Simulation summary

compound & space group & case & method & remark & result \\
\hline
Hf$_{2}$NbRh$_{6}$Zn$_{3}$ & Immm, orthorhombic & -1.5% uniaxial deformation along [010] & MACE-MPA-0 (machine-learned potential) & - & volume 15 A^3/atom \\
CdSrICl3 & R3m & - & DFT-PBEsol & - & heat of formation -1.6 eV per atom \\
LuCuO$_{2}$ & R$\bar{3}$m, rhombohedral & (10$\bar{1}$0)-plane biaxial strain: +1% & MACE-MPA-0 (machine-learned potential) & without LO-TO splitting & highest Γ-point phonon frequency 608 1/cm \\
Sc$_{4}$SeS$_{5}$ & Pm, monoclinic & - & DFT (LDA) & doubtful: it includes the strain energy of another functional's geometry & mixing enthalpy with respect to P21/m Sc$_{2}$Se$_{3}$ and P21/m Sc$_{2}$S$_{3}$ 1.855 meV per atom \\
PdSi & P4/nmm & - & DFT-PBEsol & without LO-TO splitting & highest Γ-point phonon frequency 360 1/cm \\
Na2HfTeO6 & R-3 & - & MACE-MPA-0 (machine-learned potential) & - & Voigt–Reuss–Hill shear modulus 67.67 GPa; E$_{VRH}$ 172.2 GPa; stiffness matrix element C11 243.4 GPa; stiffness matrix element C12 70.81 GPa; stiffness matrix element C13 74.59 GPa; stiffness matrix element C33 207.8 GPa \\
Sr2In2Al2Te5Se3 & P1 & - & DFT-r2SCAN & - & heat of formation -1.1 eV per atom \\
AuAg3 & I4/mmm & -3% biaxial strain in the (001) plane, other dimensions held & DFT-PBEsol & - & electronic density of states near the Fermi level (within about 0.2 eV) 0.247 states/eV per atom; mean Fermi velocity ⟨v$_{F}$⟩ 13.25 10⁵ m/s; total energy per atom referenced to zero strain 29.64 meV per atom; mean in-plane normal stress in the tension-positive convention -10.30 GPa \\
Zn8SeTe7 & P-4m2 & - & TASK & - & electron band mass 0.15 m₀ \\
SiGe$_{7}$ & P$\bar{4}$m2, tetragonal & - & DFT (LDA) & - & volume 22 A^3/atom \\
Sc$_{3}$VRu$_{4}$ & P4/mmm, tetragonal & - & DFT-PBEsol & - & compression modulus 180 GPa \\
Rh$_{3}$Ga & Fmmm, orthorhombic & - & WC & - & electronic density of states near the Fermi level (within about 0.4 eV) 0.890 states/eV per atom \\
Y$_{3}$Ni$_{2}$Au & P4/mmm, tetragonal & - & BEEF-vdW & - & volume 21 A^3/atom \\
Hf$_{2}$SnS$_{4}$TeSe & Cm, monoclinic & - & DFT (LDA) & - & electronic density of states near the Fermi level (within about 0.2 eV) 0.229 states/eV per atom \\
SrCaPBr & R3m, rhombohedral & - & DFT-PBEsol & - & volume 28 A^3/atom \\
InAl$_{5}$As$_{4}$P$_{2}$ & P3m1, trigonal & - & DFT-r2SCAN & - & D$_{calc}$ 3.688 g cm⁻³; mean distance to the closest neighbouring atom 2.434 Å; a 4.008 Å; c lattice constant 19.79 Å; P-site bond length averaged over the 4 nearest neighbours 2.444 Å \\
NaKH$_{2}$ & R3m, rhombohedral & - & DFT (LDA) & - & m$_{h}$* (harmonic average over directions) 0.926 m₀ \\
Sr3Al2As3P & C2 & - & DFT-PBEsol & - & volume 26 A^3/atom \\
TaAu$_{3}$ & P6$_{3}$/mmc, hexagonal & using the TaRh$_{3}$ cell parameters & DFT-PBEsol & doubtful: the average over energy may be far from the value at the Fermi level itself, and can even change the other way & electronic density of states near the Fermi level (within about 0.2 eV) 0.673 states/eV per atom \\
CdZn$_{3}$Se$_{2}$Te$_{2}$ & Pm, monoclinic & (010)-plane biaxial strain: -2.4% & DFT-r2SCAN & - & calculated minimum direct band gap 1.084 eV \\
Mg6ZnO7 & I4/mmm & - & DFT-HSE06 & - & calculated bandgap energy 4.7 eV \\
MgAg$_{2}$SnSe$_{4}$ & I$\bar{4}$2m, tetragonal & (100)-plane biaxial strain: +0.5% & SevenNet-l3i5+D3(BJ) (machine-learned potential) & - & volume 27 A^3/atom \\
B$_{3}$NP$_{2}$ & Imm2, orthorhombic & - & GFN1-xTB (tight binding) & - & electron band mass 1.14 m₀ \\
ScCu$_{2}$Si$_{2}$ & I4/mmm, tetragonal & - & DFT-PBEsol & - & volume 14 A^3/atom \\
La$_{2}$GaAl$_{2}$Ge & P$\bar{6}$m2, hexagonal & (0001)-plane biaxial strain: +1% & mBEEF & - & electronic density of states near the Fermi level (within about 0.2 eV) 0.412 states/eV per atom; mean in-plane normal stress in the tension-positive convention 1.616 GPa \\
LaBiO$_{2}$Se & P2$_{1}$/m, monoclinic & +3% uniaxial deformation along [001] & DFT-PBEsol & - & lowest optical phonon frequency at Γ (imaginary shown as negative) 59.56 1/cm; average high-frequency dielectric constant 7.466; directionally averaged long-wavelength refractive index 2.732 \\
LaCuZnGa$_{2}$ & I$\bar{4}$m2, tetragonal & - & PET-OMat-S (machine-learned potential) & - & heat of formation -0.5 eV per atom \\
Sr$_{3}$Y$_{2}$Ag$_{2}$O$_{5}$Se$_{2}$ & I4/mmm, tetragonal & - & DFT-PBEsol & - & lowest optical phonon frequency at Γ (imaginary shown as negative) -118.8 1/cm \\
In$_{2}$GaAlSb$_{3}$As & P1, triclinic & under biaxial strain of +2% in the (001) plane, other dimensions fixed & DFT-HSE06 & - & calculated minimum direct band gap 0.505 eV; total energy per atom referenced to zero strain 8.397 meV per atom; mean in-plane normal stress in the tension-positive convention 2.266 GPa \\
CsLiZrBr$_{4}$Cl$_{2}$ & C2, monoclinic & - & DFT-r2SCAN & - & heat of formation -2.0 eV per atom \\
ZrAuIn & P6$_{3}$/mmc, hexagonal & - & rSCAN & doubtful: it includes the strain energy of another functional's geometry & heat of formation -0.5 eV per atom \\
Mg$_{3}$HgO$_{4}$ & C2/m, monoclinic & - & DFT (LDA) & - & heat of formation -2.1 eV per atom \\